{"compound": "Ti4IrCu", "space_group": "P4/mmm", "method": "hybrid DFT (HSE06)", "remark": "doubtful: it includes the strain energy of another functional's geometry", "ΔE_f [eV per atom]": -0.5}
{"compound": "HfTaSi", "space_group": "Pnma", "method": "PET-OMat-S (machine-learned potential)", "ΔE_f [eV per atom]": -0.7}
{"compound": "PtRhCo8", "space_group": "P21/m", "system": "2 + 2 superlattice", "method": "DFT (r2SCAN)", "remark": "doubtful: it includes the strain energy of another functional's geometry", "ΔE_f [eV per atom]": 0.0}
{"compound": "CsKRbAu3As2", "space_group": "R3m", "system": "superlattice with 1/1 periodicity", "method": "DFT (LDA)", "remark": "doubtful: it includes the strain energy of another functional's geometry", "ΔE_f [eV per atom]": -0.5}
{"compound": "Zr6GeBi2", "space_group": "P-6", "method": "DFT-PBEsol", "ΔE_f [eV per atom]": -0.5}
{"compound": "LiBS2", "space_group": "I-42d", "method": "DFT-PBEsol", "ΔE_f [eV per atom]": -0.9}
{"compound": "Li2RuIrNi2Ga2", "space_group": "P-4m2", "system": "superlattice with 1/1 periodicity", "method": "DFT (r2SCAN)", "ΔE_f [eV per atom]": -0.3}
{"compound": "WMoRh2", "space_group": "P4/mmm", "method": "DFT (r2SCAN)", "ΔE_f [eV per atom]": -0.2}
{"compound": "BaSrMg2P2H2", "space_group": "P3m1", "system": "superlattice with 1/1 periodicity", "method": "PET-OMat-S (machine-learned potential)", "ΔE_f [eV per atom]": -0.8}
{"compound": "Ba2PtCuBiSb", "space_group": "P3m1", "system": "superlattice with 2/2 periodicity", "method": "DFT (r2SCAN)", "ΔE_f [eV per atom]": -0.9}
{"compound": "NbMnNi2", "space_group": "I4/mmm", "method": "PET-OMat-S (machine-learned potential)", "ΔE_f [eV per atom]": -0.2}
{"compound": "Fe3Co", "space_group": "Pmmn", "method": "DFT-PBEsol", "remark": "doubtful", "ΔE_f [eV per atom]": 0.0}